Calculations on tetragonal ScTa$_{2}$Al$_{4}$ (space group #139) (lattice fixed to that of ScTa$_{2}$Ga$_{4}$) with r2SCAN yield a calculated energy gap of 0.00 eV.

Calculations on rock-salt TaC (space group Fm-3m) (-1.2% biaxial strain in the (111) plane) with r2SCAN yield a calculated energy gap of 0.00 eV.

With PBEsol0, we obtain for cubic NaAg$_{3}$HfTe$_{4}$ (space group #215) (uniaxially strained by +1.6% along [001]) a calculated energy gap of 2.93 eV.

With GW (G0W0 from HSE06), we obtain for Cu2InBS4 (space group I-4) a calculated energy gap of 2.34 eV.

Calculations on monoclinic S$_{2}$As$_{2}$O$_{9}$ (space group #14) (pressure: 0.5 GPa) with r2SCAN+D3(BJ) yield a calculated energy gap of 4.89 eV.

With r2SCAN, we obtain for orthorhombic CO$_{2}$ (space group #64) (pressure: 2 GPa) a calculated energy gap of 7.34 eV.

With r2SCAN, we obtain for monoclinic Cd$_{2}$Al$_{3}$GaTe$_{8}$ (space group #5) a calculated energy gap of 1.95 eV.

With r2SCAN0, we obtain for trigonal B$_{6}$NP$_{4}$As (space group #156) (pressure: 2.5 GPa) a calculated energy gap of 1.91 eV.

Calculations on hexagonal YPt$_{2}$Si (space group #194) with r2SCAN+rVV10 yield a calculated energy gap of 0.00 eV.

Calculations on monoclinic Ir$_{2}$Ni$_{2}$Ge$_{3}$Si (space group #6) with PBEsol yield a calculated energy gap of 0.00 eV.

With r2SCAN, we obtain for monoclinic Lu$_{2}$ScAlO$_{6}$ (space group #12) (uniaxially strained by +3% along [010]) a calculated energy gap of 4.48 eV.

With WC, we obtain for a sheet of WMoS3Te a calculated energy gap of 1.29 eV.

With HLE17, we obtain for monoclinic C$_{2}$H$_{6}$Hg (space group #14) (pressure: 2 GPa) a calculated energy gap of 4.77 eV.

Calculations on monoclinic ordered GaTe$_{0.25}$Se$_{0.75}$ (space group #6) with PBEsol+D3 yield a calculated energy gap of 0.82 eV.

Calculations on chalcopyrite ZnGeAs$_{2}$ with GW (G0W0 from HSE06) yield a calculated energy gap of 1.31 eV. Measurements on it find a band gap of 1.15 eV (chalcopyrite, at Γ).

Calculations on orthorhombic AuLiS (space group #63) with HSE06 yield a calculated energy gap of 2.34 eV.